Calculated properties

Q: What does DFT (PBEsol) give for Ag5Pd2La4(001) surface (P2/m) (8.9 Å film)?
A: The calculated band gap is 0.00 eV.

Q: What does DFT (PBEsol) give for the (100) surface of VRuAg2 (P4/nmm) (8.8 Å film)?
A: The surface energy is 1.99 J/m².

Task: estimate the DFT (r2SCAN) result for a neutral H interstitial in Sc4AuSe3 (P2/c) (32-atom cell, from the pure elements).
Answer: defect formation energy 0.11 eV

Task: estimate the DFT (r2SCAN) result for HfCo2Si2 (I4/mmm).
Answer: density of states within about 0.4 eV of the Fermi level 0.473 states/eV per atom

Q: What does r²SCAN+SOC give for the (001) surface of PdBiAs (P213) (9.5 Å film)?
A: The density of states within about 0.2 eV of the Fermi level is 0.407 states/eV per atom.

Task: estimate the DFT (PBEsol) result for a slab cut parallel to the (100) plane of Zn5Ag4 (about 8 Å thick ({110} on the underlying cubic axes)).
Answer: lattice constant a 4.039 Å, lattice constant b 8.200 Å, mean distance to the nearest neighbour 2.650 Å and height between the outermost atoms 6.784 Å

Task: estimate the rev-vdW-DF2 result for V substituting for Sn in 2H-SnS2 (P-3m1) (1 in 9).
Answer: substitution energy -0.50 eV

Q: What does DFT (r2SCAN) give for Ba2RhPdGa (P4/nmm)?
A: The volume is 30.0 Å³ per atom.

Task: estimate the DFT (PBEsol) result for Sn5AgSb4(100) surface (I4/mmm) (6.0 Å film).
Answer: surface energy 0.27 J/m²

Q: What does hybrid DFT (HSE06) give for a neutral Nb vacancy (V_Nb) (15-fold site) in Nb6CP2 (C2/m) (27-atom cell, from the pure elements) (remark: doubtful: it includes the strain energy of another functional's geometry)?
A: The defect formation energy is 3.32 eV.

Q: What does r²SCAN+rVV10+SOC give for La2SrP(11-20) surface (R3m) (6.1 Å film)?
A: The density of states within about 0.2 eV of the Fermi level is 1.336 states/eV per atom.

Q: What does DFT (PBEsol) give for CuNb2CS2(11-20) surface (P3m1) (8.3 Å film)?
A: The density of states within about 0.2 eV of the Fermi level is 0.405 states/eV per atom.